At the HSE06 level, Ca2PtO4 [Cmmm, No. 65] (at 6 GPa) shows a largest Pt–ligand distance in the first coordination shell of 2.040 Å and a volume change of -4.990 %.
At the r²SCAN level, PtCuAl [Imma, No. 74] (at 10 GPa) shows a largest Pt–ligand distance in the first coordination shell of 3.003 Å and a volume change of -4.832 %.
According to r²SCAN, TaPtSi [Pnma, No. 62] (+0.75% biaxial strain in the (001) plane) has a largest Pt–ligand distance in the first coordination shell of 2.516 Å and an ε⊥ (normal to the (001) plane) of -0.721 %.
According to PBEsol, CoPt7Ge4 [Pm] (+1% biaxial strain in the (001) plane) has a largest Pt–ligand distance in the first coordination shell of 3.259 Å and an ε⊥ (normal to the (001) plane) of -1.306 %.
According to r2SCAN+D3(BJ), NbPt2S4Se2 [C2/m, No. 12] (at 3 GPa) has a largest Pt–ligand distance in the first coordination shell of 2.541 Å and a volume change of -6.250 %.
At the r²SCAN level, Pt2Ni3B2 [C2/m] (at 3 GPa) shows a largest Pt–ligand distance in the first coordination shell of 2.216 Å and a volume change of -1.184 %.
According to PBEsol, Fe3CoPt2 [P2/m] (-3.6% biaxial strain in the (010) plane) has a largest Pt–ligand distance in the first coordination shell of 2.935 Å and an ε⊥ (normal to the (010) plane) of 4.156 %.
According to r²SCAN, Pt5Cu7 [Cm, No. 8] (-3% biaxial strain in the (001) plane) has a largest Pt–ligand distance in the first coordination shell of 2.813 Å and an ε⊥ (normal to the (001) plane) of 4.317 %.
At the r²SCAN level, W2Pt4Ni3 [C2/m, No. 12] (+1.2% uniaxial strain along [100]) shows a largest Pt–ligand distance in the first coordination shell of 2.800 Å and an average strain perpendicular to the loading direction of -0.399 %.
According to r2SCAN+D3(BJ), PtS2Cl6 [P-1, No. 2] (at 2 GPa) has a largest Pt–ligand distance in the first coordination shell of 2.303 Å and a volume change of -9.072 %.
According to r²SCAN, NbPt3 [Pmmn] has a largest Pt–ligand distance in the first coordination shell of 2.846 Å.
At the PBEsol level, Pd8Ni3Pt [P1, No. 1] (+1.6% uniaxial strain along [100]) shows a largest Pt–ligand distance in the first coordination shell of 2.984 Å and an average strain perpendicular to the loading direction of -0.626 %.
At the r²SCAN level, Rh2Pt5 [C2/m, No. 12] (+2% uniaxial strain along [100]) shows a largest Pt–ligand distance in the first coordination shell of 2.840 Å and an average strain perpendicular to the loading direction of -0.746 %.
At the r2SCAN+D3(BJ) level, C2I4O2Pt2 [C2/c] (-0.75% biaxial strain in the (001) plane) shows a largest Pt–ligand distance in the first coordination shell of 1.845 Å.
According to r²SCAN, B19 VPt (+3.6% uniaxial strain along [100]) has a largest Pt–ligand distance in the first coordination shell of 2.838 Å and an average strain perpendicular to the loading direction of -0.877 %.
At the PBEsol level, MnFePtNi5 [Amm2, No. 38] (+2% uniaxial strain along [100]) shows a largest Pt–ligand distance in the first coordination shell of 2.595 Å and an average strain perpendicular to the loading direction of -0.681 %.
According to PBEsol, CoPt2Cu2Al [Fmm2, No. 42] (at 3 GPa) has a largest Pt–ligand distance in the first coordination shell of 2.905 Å and a volume change of -1.598 %.
At the r2SCAN+D3(BJ) level, Pt3Se4Te2 [Cm, No. 8] (at 1.5 GPa) shows a largest Pt–ligand distance in the first coordination shell of 2.640 Å and a volume change of -3.055 %.
At the r²SCAN level, MoPt [Pmma, No. 51] (-1.5% biaxial strain in the (001) plane) shows a largest Pt–ligand distance in the first coordination shell of 2.848 Å and an ε⊥ (normal to the (001) plane) of 1.086 %.
At the r²SCAN level, V6Ni3Pt [Amm2, No. 38] shows a largest Pt–ligand distance in the first coordination shell of 2.670 Å.
According to HSE06+D3, C10H14O4Pt [P-1] (-1.6% biaxial strain in the (001) plane) has a largest Pt–ligand distance in the first coordination shell of 1.983 Å and an ε⊥ (normal to the (001) plane) of 1.119 %.
According to r²SCAN, Ir4Pt6Ni2CuAu3 [P1, No. 1] (at 6 GPa) has a largest Pt–ligand distance in the first coordination shell of 2.931 Å and a volume change of -2.264 %.
According to r²SCAN, PdPt5 [C2/m, No. 12] (at 7.5 GPa) has a largest Pt–ligand distance in the first coordination shell of 2.786 Å and a volume change of -2.668 %.
According to r²SCAN, PtPdGe2 [Pmn21] (+0.75% biaxial strain in the (001) plane) has a largest Pt–ligand distance in the first coordination shell of 3.003 Å and an ε⊥ (normal to the (001) plane) of -0.776 %.